Computed values

According to r2SCAN+rVV10, a (0 0 1)-oriented surface of C₉H₁₀AgNO₃ [#4] (2 H termination above O) has a direction-averaged surface stress (tensile positive) of -0.3 N/m.